Compound; Case; Functional; Remark; Core-level C 1s binding-energy shift (relative to C bonded to H, O and C in gaseous butanal) [eV]
amorphous SiO2 with 4.1 Si-CH3 per nm²; "C atom (in C4H8O; bonded to H, O and C, and to C of the surface) of reacted butanal (turned into C5H11O (with CH3 from the slab, on Si)), coverage 0.69 per nm²"; PBEsol ΔSCF on r2SCAN+rVV10 geometries; "not checked against measurements; one small patch, and a learned potential made the glass; other products may be lower"; -2.57